RPA@r2SCAN gives trigonal C1 N4 Ti2 in No. 164 a ΔH$_{f}$ of -0.8 eV per atom.
GGA-PBEsol gives tetragonal Ag1 Al2 Ni1 Ru1 in No. 107 (+2.25% (001) biaxial strain, out-of-plane dimension fixed) an average DOS within approximately ±0.2 eV of the Fermi level of 0.423 states/eV per atom, an unscreened plasma energy averaged over polarisation directions of 4.802 eV, an intraband plasma energy for polarisation parallel to the basal plane of 5.000 eV, a Drude plasma energy ħω_p along the c axis of 4.379 eV, a directionally averaged resistivity–mean free path product of 12.19 10⁻¹⁶ Ω m² and a bulk resistivity × MFP, basal plane of 10.86 10⁻¹⁶ Ω m².
rVV10 predicts that monoclinic C2 Fe1 N2 Se2 in No. 12 (remark: not the ground state) has a ΔH$_{f}$ of 0.3 eV per atom.
mBEEF predicts that HgZn4Se2Te3 in R3m has a calculated VBM–CBM gap of 0.2 eV.
r²SCAN gives LaAuO2 in R-3m (at 12 GPa) a lattice constant a of 3.736 Å, a length of lattice vector c of 17.53 Å, a mass density of 8.650 g cm⁻³, a mean NN distance of 2.061 Å, a min. La–1NN distance of 2.361 Å and a longest La–X distance (X = first-shell neighbor) of 2.361 Å.
GGA-PBEsol predicts that rhombohedral Bi1 Cs1 F6 K2 in No. 146 (pressurized to 3 GPa) has an average volume per atom of 19 Å3/atom.
PET-OMat-S (machine-learned potential) gives monoclinic Al2 As1 Ga1 In1 Sb3 in No. 8 a polycrystalline longitudinal sound velocity of 4.223 km/s, a transverse wave speed c$_{T}$ in a polycrystalline solid of 2.391 km/s and a Debye temperature from elastic constants of 255.1 K.
HSE06+D3(BJ) gives MgVAsO2F8 in Cm (on the lattice of MgNbVO2F8) a frequency of the lowest Γ-point optical mode (negative values denote imaginary frequencies) of 60.17 cm-1.